{"compound": "monoclinic zirconium oxide", "space_group": "P2₁/c", "system": "In_Zr center, charge +1, spin 1, about C1 symmetry, nucleus: Zr with 7 O at 2.08 to 2.21 Å, 3.75 Å from the atom with the most spin", "method": "DD-PBE0 on HSE06 geometries", "remark": "a lower, rearranged state exists", "⁹¹Zr nuclear quadrupole coupling constant (NQCC) [MHz]": -34.6, "net unpaired spin inside the atomic Voronoi polyhedron [electrons]": -0.019}
{"compound": "HfZrO₄ (hafnium zirconate)", "space_group": "Pc", "system": "W_Hf–Hᵢ complex, polar orthorhombic phase, Hf and Zr in alternate (001) planes, charge -1, spin 1, about C1 symmetry, nucleus: Zr with 7 O at 2.04 to 2.26 Å, 3.41 Å from the atom with the most spin", "method": "DD-PBE0 on HSE06 geometries", "remark": "not checked against measurements", "⁹¹Zr nuclear quadrupole coupling constant (NQCC) [MHz]": 22.7}